Computed values

formula & system & method & remark & isotropic ¹¹B hyperfine coupling a [MHz] & axial ¹¹B hyperfine coupling b (A∥ = a + 2b) [MHz] \\
\hline
zincblende boron nitride & interstitial N, charge 0, spin 1/2, about D2 symmetry, nucleus: B with 4 N at 1.56 to 1.59 Å, 2.84 Å from the atom with the most spin, mean of 4 alike & r²SCAN on HSE06 geometries & in a test radical the isotropic part was over 25% off the all-electron value & 0.52 & 0.82 \\